When substitutional Ti on the Si site neighboring antisite Si on the C sublattice in 4H-SiC (P6_3mc) (4H polytype, charge -1, spin 1/2, on the quasi-cubic site of C and the quasi-cubic site of Si, about Cs symmetry, nucleus: Si with 4 C at 1.84 to 1.89 Å, 3.16 Å from the atom with the most spin, mean of 2 alike) is calculated with PBEsol on HSE06 geometries (remark: the isotropic part lacks core polarization), the isotropic ²⁹Si hyperfine coupling a is -18.4 MHz and the axial ²⁹Si hyperfine coupling b (A∥ = a + 2b) is -0.67 MHz. We ran r²SCAN on HSE06 geometries on a Ga monovacancy neighboring substitutional Si on the Ga site in GaAs (charge 0, spin 1, about C1 symmetry, nucleus: Si with 4 As at 2.36 to 2.40 Å, part of the defect, 6.11 Å from the atom with the most spin) (remark: the ground state is unsure; the isotropic part lacks core polarization) and found that its isotropic ²⁹Si hyperfine coupling a is -1.66 MHz and its axial ²⁹Si hyperfine coupling b (A∥ = a + 2b) is -0.57 MHz. We ran DD-PBE0 on HSE06 geometries on Si on Al's site next to interstitial N in wurtzite AlN (P63mc) (charge +1, spin 1/2, about Cs symmetry, nucleus: Si with 4 N at 1.70 to 1.76 Å, part of the defect, 1.7 Å from the atom with the most spin) (remark: the isotropic part lacks core polarization) and found that its isotropic ²⁹Si hyperfine coupling a is 19.6 MHz and its axial ²⁹Si hyperfine coupling b (A∥ = a + 2b) is 0.81 MHz. When substitutional Mg on the Si site neighboring substitutional Ge on the Si site in low quartz (SiO2) (charge -1, spin 1/2, about C1 symmetry, nucleus: Si with 4 O at 1.61 to 1.62 Å, 5.78 Å from the atom with the most spin) is calculated with DD-PBE0 on HSE06 geometries (remark: HSE06, which gave the structure, may spread the hole too far; the isotropic part lacks core polarization), the isotropic ²⁹Si hyperfine coupling a is 0.70 MHz and the axial ²⁹Si hyperfine coupling b (A∥ = a + 2b) is -0.17 MHz. We ran DD-PBE0 on HSE06 geometries on O at an interstitial site neighboring substitutional Te in Si (charge +1, spin 1/2, about Cs symmetry, nucleus: Si with 3 Si at 2.33 to 2.34 Å and 1 Te at 2.58 Å, 4.44 Å from the atom with the most spin) (remark: probably depends on the cell's size; the isotropic part lacks core polarization) and found that its isotropic ²⁹Si hyperfine coupling a is -6.59 MHz and its axial ²⁹Si hyperfine coupling b (A∥ = a + 2b) is -6.67 MHz. We ran PBEsol on HSE06 geometries on La on Hf's site in HfSiO4 (I41/amd) (charge 0, spin 1/2, about C1 symmetry, nucleus: Si with 4 O at 1.59 to 1.65 Å, 1.65 Å from the atom with the most spin) (remark: the defect's images may have set the spin's place; the isotropic part lacks core polarization) and found that its isotropic ²⁹Si hyperfine coupling a is 19.1 MHz and its axial ²⁹Si hyperfine coupling b (A∥ = a + 2b) is -0.69 MHz. We ran PBEsol on HSE06 geometries on substitutional Hg on the Si site in zinc-blende Si0.5Ge0.5 (F-43m) (an ordered alloy, charge -1, spin 1/2, about Cs symmetry, nucleus: Si with 4 Ge at 2.39 to 2.41 Å, 6.15 Å from the atom with the most spin, mean of 2 alike) (remark: sensitive to the k-mesh; the isotropic part lacks core polarization) and found that its isotropic ²⁹Si hyperfine coupling a is -10.8 MHz and its axial ²⁹Si hyperfine coupling b (A∥ = a + 2b) is -3.49 MHz. We ran r²SCAN on HSE06 geometries on H at an interstitial site neighboring substitutional Si on the Y site in cubic Y2O3 (charge +1, spin 1/2, on the Y site with 6 O at a mean 2.28 Å, about C1 symmetry, nucleus: Si with 3 O at 1.66 to 1.67 Å, part of the defect and with the most spin) (remark: this charge is never the stable one; the isotropic part lacks core polarization) and found that its isotropic ²⁹Si hyperfine coupling a is -868 MHz and its axial ²⁹Si hyperfine coupling b (A∥ = a + 2b) is -48.1 MHz.